Calculated properties

[r²SCAN+rVV10] atomic N adsorbed on α-cristobalite SiO2(101) with 2.4 OSiMe3 and 2.4 OH per nm², coverage 0.61 per nm² (remark: one of several forms of this termination; at best metastable, as a reacted form is lower in r2SCAN+rVV10): shortest H-bond distance r(H···N), surface O-H donor = 2.39 angstrom
[r²SCAN+rVV10] SiH(NMe2)3 adsorbed on β-Si3N4(0001) with 6.0 NH2 and 6.0 NH per nm², coverage 0.67 per nm², intact: closest H···N hydrogen-bonding contact, surface N-H as donor = 2.24 angstrom, largest change in silicon-hydrogen bond length on adsorption = 0.013 angstrom
[r²SCAN+rVV10] H₂S on the GaN(0001) surface with 3/4 ML OH and 1/4 ML H₂O on the top Ga atoms, coverage 0.95 per nm², intact (remark: the slab has an unscreened polarization field; the surface is metastable, as it has a lower form): shortest hydrogen bond donated by the adsorbate's S-H group, H···O distance = 2.04 angstrom, largest change in sulfur-hydrogen bond length on adsorption = 0.013 angstrom
[r²SCAN+rVV10] SiMe(OMe)3 adsorbed on hydroxylated α-Al2O3(0001), with 15.3 bridging OH per nm², coverage 0.73 per nm², intact: closest H···O hydrogen-bonding contact, surface O-H as donor = 1.92 angstrom, largest change in carbon-oxygen bond length on adsorption = 0.014 angstrom
[r²SCAN+rVV10] SiH3(NEt2) adsorbed on TiN(111), with a full layer of NH in the places of the next N, coverage 1.08 per nm², intact (remark: an idealized termination): closest H···N hydrogen-bonding contact, surface N-H as donor = 2.22 angstrom
[r²SCAN+rVV10] HCl on Ge(100)-(2×1) where every dimer carries one SH on one atom and one H on the other, the SH always on the same side of the row, coverage 0.78 per nm², intact: shortest hydrogen bond donated by the adsorbate's Cl-H group, H···S distance = 2.11 angstrom, largest change in chlorine-hydrogen bond length on adsorption = 0.055 angstrom
[r²SCAN+rVV10] SiMe3(NMe2) adsorbed on amorphous Si2N2O with 1.7 NH2, 3.4 OH and 3.4 NH per nm², coverage 0.85 per nm², intact (remark: one small patch, and a learned potential made the glass; the surface is metastable, as it has a lower form): shortest H-bond distance r(H···N), surface O-H donor = 1.78 angstrom, largest change in silicon-nitrogen bond length on adsorption = 0.024 angstrom, largest change in carbon-nitrogen bond length on adsorption = 0.015 angstrom, largest change in silicon-carbon bond length on adsorption = -0.010 angstrom
[r²SCAN+rVV10] BuOH adsorbed on 4H-SiC(0001), with one OH on each top Si atom, coverage 1.02 per nm², intact (remark: an idealized termination): closest H···O hydrogen-bonding contact, surface O-H as donor = 1.62 angstrom, largest change in oxygen-hydrogen bond length on adsorption = 0.015 angstrom